4H-SiC [P63mc], Al on Si's site next to a vacancy of C, 4H polytype, charge 0, spin 1/2, on the hexagonal site of C and the quasi-cubic site of Si, about Cs symmetry, nucleus: C with 4 Si at 1.87 to 1.89 Å, 1.87 Å from the atom with the most spin | HSE06 | smallest-magnitude principal value of the ¹³C hyperfine tensor 14.1 MHz | ¹³C hyperfine tensor eigenvalue with the second-largest absolute value 14.3 MHz | ¹³C hyperfine principal value A_zz (largest in magnitude) 28.9 MHz | core-polarization correction to the ¹³C Fermi-contact hyperfine coupling -4.27 MHz
cubic diamond (carbon), Ti on a lattice site, charge -1, spin 1/2, about D2d symmetry, nucleus: C with 4 C at 1.53 to 1.55 Å, 4.37 Å from the atom with the most spin, mean of 8 alike | HSE06 | smallest-magnitude principal value of the ¹³C hyperfine tensor 2.50 MHz | ¹³C hyperfine tensor eigenvalue with the second-largest absolute value 2.57 MHz | ¹³C hyperfine principal value A_zz (largest in magnitude) 3.23 MHz | core-polarization correction to the ¹³C Fermi-contact hyperfine coupling 0.04 MHz